Computed values

transition state for conversion of SiH$_{2}$I$_{2}$ and CH$_{3}$CH$_{2}$OH into SiH$_{2}$IOCH$_{2}$CH$_{3}$ and HI by homogeneous vapor-phase protonolysis, singlet path by ωB97X-D3(BJ) => H-I distance (forming bond) 2.18 Å, Mayer bond order of the forming H-I bond 0.30